First-principles data

According to GGA-PBEsol, a neutral Se-on-Sb antisite (5-fold site) in KSb2Se4 (space group P-1) (28-atom cell) has a mean outward shift of the defect site's first shell of neighbours of 0.024 Å and a largest shift of a host atom of 0.339 Å.

According to r²SCAN, the neutral Al vacancy (V_Al) in Zn3Al (space group No. 139) (32-atom cell) has a mean outward shift of the defect site's first shell of neighbours of -0.052 Å and a largest shift of a host atom of 0.070 Å.

According to r²SCAN+D3(BJ), a neutral Se vacancy (site 1 of 4) in GaAlTeSe (space group P3m1) (48-atom cell) has a mean outward shift of the defect site's first shell of neighbours of -0.040 Å and a largest shift of a host atom of 0.741 Å.

According to r²SCAN, the neutral Se vacancy (V_Se) (6-fold site) in Ca6YSe8 (space group No. 225) (30-atom cell) has a mean outward shift of the defect site's first shell of neighbours of 0.174 Å and a largest shift of a host atom of 0.192 Å.

According to r²SCAN, the neutral Al vacancy (V_Al) (site 3 of 3) in MgY2Pd3Al4 (space group No. 115) (30-atom cell) has a mean outward shift of the defect site's first shell of neighbours of -0.177 Å and a largest shift of a host atom of 0.657 Å.

At the r²SCAN level, a neutral Si-on-Ge antisite (site 3 of 4) in Ge5Si3 (space group Amm2) (48-atom cell) shows a mean outward shift of the defect site's first shell of neighbours of -0.037 Å and a largest shift of a host atom of 0.038 Å.

According to r²SCAN, neutral Pt on the In site (Pt_In) in Pt4InP (space group No. 123) (24-atom cell) has a mean outward shift of the defect site's first shell of neighbours of -0.045 Å and a largest shift of a host atom of 0.045 Å.

According to r²SCAN, neutral Cd on the Zn site (Cd_Zn) (site 1 of 5) in ordered Cd0.375Zn0.625Se (space group No. 25) (32-atom cell) has a mean outward shift of the defect site's first shell of neighbours of 0.154 Å and a largest shift of a host atom of 0.163 Å.

At the GGA-PBEsol level, the neutral Cd vacancy (V_Cd) in Cd2SnO4 (space group No. 12) (28-atom cell) shows a mean outward shift of the defect site's first shell of neighbours of 0.198 Å and a largest shift of a host atom of 0.632 Å.

According to r²SCAN, neutral In on the Pd site (In_Pd) in Pd2ZnIn (space group No. 123) (32-atom cell) has a mean outward shift of the defect site's first shell of neighbours of 0.045 Å and a largest shift of a host atom of 0.178 Å.

At the r²SCAN level, the neutral Si vacancy (V_Si) (site 3 of 5) in Sn3Si5CGe7 (space group No. 8) (48-atom cell) shows a mean outward shift of the defect site's first shell of neighbours of -0.243 Å and a largest shift of a host atom of 0.435 Å.

According to r²SCAN, a neutral Ni vacancy in CsNiBr3 (space group P63/mmc) (30-atom cell) has a mean outward shift of the defect site's first shell of neighbours of 0.176 Å and a largest shift of a host atom of 0.238 Å.

According to r²SCAN, the neutral Sn vacancy (V_Sn) (4-fold site) in Sr2Rh4ZnSn3 (space group No. 115) (30-atom cell) has a mean outward shift of the defect site's first shell of neighbours of -0.169 Å and a largest shift of a host atom of 0.172 Å.

At the r²SCAN level, the neutral Te vacancy (V_Te) in ordered Cd0.5Hg0.5Te (space group No. 152) (36-atom cell) shows a mean outward shift of the defect site's first shell of neighbours of -0.040 Å and a largest shift of a host atom of 1.408 Å.

At the HSE level, the neutral O vacancy (V_O) (site 2 of 4) in CaB2O4 (space group No. 1) (28-atom cell) shows a mean outward shift of the defect site's first shell of neighbours of -0.133 Å and a largest shift of a host atom of 0.200 Å.

According to r²SCAN, a neutral O vacancy in K2FeO6I (space group Fm-3m) (40-atom cell) (remark: not the ground state) has a mean outward shift of the defect site's first shell of neighbours of 0.085 Å and a largest shift of a host atom of 0.270 Å.

According to r²SCAN, a neutral Te vacancy (next to 3 La, 1 Sc and 2 Y) in La3Y2ScTe6 (space group C2/m) (36-atom cell) has a mean outward shift of the defect site's first shell of neighbours of -0.072 Å and a largest shift of a host atom of 0.136 Å.

According to r²SCAN, the neutral Hf vacancy (V_Hf) in HfZrC (space group No. 156) (27-atom cell) has a mean outward shift of the defect site's first shell of neighbours of 0.145 Å and a largest shift of a host atom of 0.145 Å.

At the GGA-PBEsol level, a neutral Hf vacancy (site 2 of 4) in a sheet of Hf4S7Se (36-atom cell) (remark: doubtful: the cell, or its vacuum, may be too small for this result) shows a mean outward shift of the defect site's first shell of neighbours of 0.148 Å and a largest shift of a host atom of 0.932 Å.

According to GGA-PBEsol, the neutral N vacancy (V_N) (next to 6 Cr) in Hf2ZrCr2N5 (space group No. 166) (40-atom cell) has a mean outward shift of the defect site's first shell of neighbours of 0.063 Å and a largest shift of a host atom of 0.067 Å.

According to r²SCAN+D3(BJ), the neutral S vacancy (V_S) (next to 1 Hf and 2 Ti) in HfTiS2Se2 (space group No. 6) (24-atom cell) has a mean outward shift of the defect site's first shell of neighbours of 0.376 Å and a largest shift of a host atom of 0.398 Å.

At the GGA-PBEsol level, the neutral In vacancy (V_In) in Sc3In (space group No. 221) (32-atom cell) shows a mean outward shift of the defect site's first shell of neighbours of 0.023 Å and a largest shift of a host atom of 0.023 Å.

At the r²SCAN level, the neutral Rh vacancy (V_Rh) in Ti2Ir3Rh3 (space group No. 187) (24-atom cell) shows a mean outward shift of the defect site's first shell of neighbours of -0.019 Å and a largest shift of a host atom of 0.050 Å.

According to rVV10, the neutral Au vacancy (V_Au) (site 1 of 2) in AuI (space group No. 12) (32-atom cell) has a mean outward shift of the defect site's first shell of neighbours of -0.194 Å and a largest shift of a host atom of 0.302 Å.

According to r²SCAN, neutral I on the Te site (I_Te) in K2TeBr4I2 (space group No. 12) (36-atom cell) has a mean outward shift of the defect site's first shell of neighbours of 0.101 Å and a largest shift of a host atom of 0.367 Å.

According to r²SCAN, a neutral Ti vacancy in Mg2HfTiN4 (space group P2/m) (32-atom cell) has a mean outward shift of the defect site's first shell of neighbours of 0.178 Å and a largest shift of a host atom of 0.184 Å.

At the r²SCAN level, the neutral Ga vacancy (V_Ga) (site 1 of 2) in InGa2AlP4 (space group No. 156) (32-atom cell) shows a mean outward shift of the defect site's first shell of neighbours of 0.008 Å and a largest shift of a host atom of 0.072 Å.

At the GGA-PBEsol level, the neutral F vacancy (V_F) (site 1 of 6) in CsSnGaF6 (space group No. 1) (27-atom cell) shows a mean outward shift of the defect site's first shell of neighbours of -0.056 Å and a largest shift of a host atom of 0.744 Å.

According to r²SCAN, a neutral Al-on-As antisite (site 6 of 7) in Ga3Al5As7Sb (space group Cm) (32-atom cell) has a mean outward shift of the defect site's first shell of neighbours of 0.095 Å and a largest shift of a host atom of 0.123 Å.

At the r²SCAN level, the neutral Au vacancy (V_Au) in BaMgAuZn (space group No. 160) (32-atom cell) shows a mean outward shift of the defect site's first shell of neighbours of 0.007 Å and a largest shift of a host atom of 0.130 Å.

At the HSE level, the neutral O vacancy (V_O) (site 3 of 6) in LiH3Se2O6 (space group No. 7) (48-atom cell) shows a mean outward shift of the defect site's first shell of neighbours of 0.043 Å and a largest shift of a host atom of 0.581 Å.

At the r²SCAN level, a neutral B vacancy (3-fold site) in MoMn2B4 (space group Immm) (35-atom cell) shows a mean outward shift of the defect site's first shell of neighbours of -0.029 Å and a largest shift of a host atom of 0.035 Å.